Within LDA, orthorhombic Co₆Pd₂FeNi (#38) (remark: doubtful: it includes the strain energy of another functional's geometry) is found to have a mixing enthalpy with respect to Cmcm Co₃PdNi and Cmcm Co₃PdFe of 0.268 meV per atom.